Calculated properties

HSE run on Si vacancy near the interface of nitridated SiO2 with the polar faces of 4H-SiC, 0.6 Å into the 4H-SiC from interface 1, the Si face, (0001), of 4H-SiC against nitrided SiO2, at a site bonded to 3 C + 1 N (remark: one site in one model) finished: total spin magnetic moment (q = -3) = 1 μB, shortest C···C separation across the vacancy, charge state -3 = 3.30 Å, highest Hirshfeld atomic spin density, on C, q = -3 = 0.55 μB